crystal, space group, case, functional, density of electronic states g(E) within roughly 0.4 eV on either side of the Fermi level [states/eV per atom]
Y₅Ge₃, P6₃/mcm, "Co substituting for Ge (CoGe), Co doping level: 16.7%", PBEsol, 0.772
GaAl₄Se₇, Pmn2₁, "neutral Al antisite on the Se site (AlSe) (site 1 of 4), supercell of 24 atoms", HSE06, 0.101